Simulation summary

With PET-OMat-S (machine-learned potential), we obtain for the (10-10) surface of ZrTi2 [P6/mmm] (16.1 Å film) an E_surf of 1.96 J m-2.
Calculations on neutral interstitial La in lanthanum hexaboride (LaB6) [Pm-3m, no. 221] (28-atom simulation cell, La-rich chemical potentials) with PET-OMAD-S (machine-learned potential) yield a defect formation energy of 7.27 eV.